Computed values

We ran r2SCAN on Al<sub>23</sub>B<sub>50</sub> in P-1 and found that its ΔH<sub>f</sub> is -0.1 eV per atom. We ran r2SCAN on VPd<sub>6</sub>Al in P4/mmm and found that its ΔH<sub>f</sub> is -0.5 eV per atom.